At the r2SCAN+D3(BJ)-ATM level, ordered ZnTe0.75Se0.25 in #215 (remark: doubtful) shows an electron band mass of 0.12 mₑ.
According to PBEsol, Mg2P4SiSn in #82 (remark: doubtful) has an electron band mass of 0.59 mₑ.
At the r2SCAN level, BeHg2S5Zn2 in #160 shows an electron band mass of 0.16 mₑ.
According to LDA, AuCu2PS4 in #121 has an electron band mass of 0.18 mₑ.
At the LDA level, Br4LiY in #12 (remark: doubtful) shows an electron band mass of 1.03 mₑ.
According to PBEsol, AlGaPSb in #115 has an electron band mass of 0.09 mₑ.
At the r2SCAN+D3(BJ)-ATM level, O7Sb4 in #2 shows an electron band mass of 0.84 mₑ.
At the r2SCAN level, Zn4SSeTe2 in R3m shows an electron band mass of 0.15 mₑ.
According to HSE06, Cd4S2Te3Zn in #160 has an electron band mass of 0.13 mₑ.
According to LDA, CaFI in #129 has an electron band mass of 0.56 mₑ.
At the MS1 level, AlCa2NO2 in #36 shows an electron band mass of 0.37 mₑ.
At the WC level, Rb2PdCdHgCl8 in Cm (remark: doubtful) shows an electron band mass of 2.50 mₑ.
According to WC, InGeO3 in P-31m has an electron band mass of 0.23 mₑ.
At the r2SCAN level, O5SeSrZn in #15 shows an electron band mass of 0.36 mₑ.
At the HSE06 level, Bi3BrO4 in #123 shows an electron band mass of 0.28 mₑ.
According to SCAN+rVV10, Ga5InP6 in #157 has an electron band mass of 0.17 mₑ.